orthorhombic Gd2TiO5 by r²SCAN, with HSE06's ε∞ -> max. Gamma-point phonon frequency (incl. LO/TO splitting) 881 1/cm, birefringence in the static limit 0.62